First-principles data

r²SCAN+rVV10 run on Fe2NbTe3 (P21/m, no. 11) finished: net moment = 0.78 μB/atom
DFT-PBEsol run on CaIr2Nb2 (I4/mmm, no. 139), neutral missing Ir atom, 25-atom cell, chemical potentials of the pure elements finished: defect formation energy = 4.16 eV
PBEsol+DMFT run on Y2Co3ZnGe4 (P-4m2), neutral Co vacancy (5-fold site), 30-atom cell finished: largest lasting moment of a d shell in the paramagnet = 0.601 μB, largest instantaneous moment of a d shell = 1.503 μB
N12-SX run on BaMgAsF (P4/nmm), (100) surface, 10.9 Å film (remark: doubtful: it includes the strain energy of another functional's geometry) finished: surface energy = 0.80 J/m2
rev-vdW-DF2 run on Mo4S2SeTe5 (P3m1), neutral Mo vacancy (site 1 of 4), 36-atom cell, from the pure elements finished: defect formation energy = 3.45 eV
MACE-MPA-0 (machine-learned potential) run on CoPd2 (I4/mmm, no. 139), (001) surface plane, slab thickness = 16.6 Å finished: surface energy = 1.35 J/m2
PET-OMat-S (machine-learned potential) run on CsI5Rb4 (R-3m, no. 166) finished: elastic constant C44 = 6.72 GPa, Poisson's ratio (Hill average) = 0.286, longitudinal speed of sound in a polycrystal = 2.084 km/s, transverse speed of sound in a polycrystal = 1.140 km/s, elastic Debye temperature = 100.1 K
GFN1-xTB (tight binding) run on moissanite-6H (CSi), Sn atom occupying a C lattice site (site 3 of 3), substituted fraction x = 1/24 (remark: doubtful: the cell, or its vacuum, may be too small for this result) finished: theoretical gap between filled and empty levels = 0.000 eV
DFT-PBEsol run on BaBi2As (C2/m) finished: energy of formation = -0.48 eV/atom
HISS run on Cu5Pd6Ta, (010)-oriented slab, t_film ≈ 12 Å, surface ∥ parent {110}_tet, Ni replacing the outermost Cu finished: density of states within about 0.2 eV of the Fermi level = 0.220 states/eV per atom, spin polarisation near the Fermi level = -1.33 %, largest spin moment on one atom = 1.010 μB
DFT-PBEsol run on Ti2RuNiSb2 (I-42d), (110) surface, 10.6 Å film finished: surface energy = 1.80 J/m2
DFT-HSE06 run on MgScZr2 (Pmm2), neutral Mg-on-Sc antisite, 32-atom cell, from the pure elements (remark: doubtful: it includes the strain energy of another functional's geometry) finished: defect formation energy = 0.20 eV
AM05 run on AlMg3Sr4 (P4/mmm, no. 123), neutral missing Mg atom (14-fold site), 32-atom simulation cell finished: density of states within about 0.4 eV of the Fermi level = 0.786 states/eV per atom
MEAM (force field) run on Co3Cu4 (R3m, no. 160) finished: volume = 11.6 Å³/atom
DFT (LDA) run on SSe3SnZr (Pmn21, no. 31), 2D slab, layer count 2 (remark: doubtful) finished: work function = 6.22 eV
r²SCAN+D4 run on CdMg2Se5Zn2 (I-4m2, no. 119) finished: hole mass (harmonic mean over directions) = 0.450 m_e
DFT-HSE06 run on HfP2Sc2 (P4/mbm, no. 127) (remark: doubtful: it includes the strain energy of another functional's geometry) finished: energy of formation = -1.31 eV/atom
DFT-r2SCAN run on Ag2InZn (I4/mmm, no. 139), Cu atom occupying an Ag lattice site, substituted fraction x = 1/16 finished: density of states within about 0.4 eV of the Fermi level = 0.271 states/eV per atom
DFT-r2SCAN run on Mg2YAg (Cmcm), Sc substituting for Y, 1 in 8 finished: density of states within about 0.4 eV of the Fermi level = 0.602 states/eV per atom
vdW-DF2 run on C4Hf3N2Zr3 (P-3m1, no. 164), neutral missing Hf atom (next to 6 C), 36-atom simulation cell finished: density of states within about 0.4 eV of the Fermi level = 0.196 states/eV per atom
r²SCAN+SOC run on RuSi2Zr6 (P-62m, no. 189) finished: volume = 19.7 Å³/atom
PET-OMat-S (machine-learned potential) run on AgInSe2 (P3m1, no. 156) finished: shear modulus (Hill average) = 11.73 GPa, Young's modulus (Hill average) = 32.15 GPa, elastic constant C11 = 60.72 GPa, elastic constant C12 = 41.44 GPa, elastic constant C13 = 26.39 GPa, elastic constant C33 = 64.36 GPa
DFT-r2SCAN run on Ag2GeSiSr (I4mm, no. 107), (100) surface plane, slab thickness = 8.7 Å finished: surface energy = 1.00 J/m2
DFT-r2SCAN run on CuMgY (C2/m, no. 12), Ag atom occupying a Mg lattice site, substituted fraction x = 1/12 finished: substitution energy = -0.15 eV
DFT-HSE06 run on RbCuO2 (Cmcm) finished: theoretical smallest direct gap = 3.455 eV
DFT-r2SCAN run on YScO3 (Imma) finished: lattice constant a = 5.605 Å, lattice constant b = 8.101 Å, lattice constant c = 5.509 Å
DFT (LDA) run on Al3GaN2P2 (Cm, no. 8), (010) surface plane, slab thickness = 3.5 Å finished: electron affinity = 3.22 eV
DFT-PBEsol run on CuO6Y3 (P-1, no. 2), (110) surface plane, slab thickness = 8.6 Å finished: electron affinity = 4.78 eV
MACE-MPA-0 (machine-learned potential) run on OSc2Sn2Ti2 (I4/mmm, no. 139), (100) surface plane, slab thickness = 6.2 Å finished: surface energy = 1.24 J/m2
v2-sregTM run on BSeTa (R-3m, no. 166), 2D slab, layer count 2 (remark: doubtful) finished: work function = 4.83 eV
DFT-HSE06 run on Ba4Bi3SbZn2 (Cm, no. 8) finished: theoretical band gap = 0.40 eV
DFT-PBEsol run on Cu2LaNi (P-1, no. 2), (110) surface plane, slab thickness = 12.1 Å finished: density of states within about 0.2 eV of the Fermi level = 0.514 states/eV per atom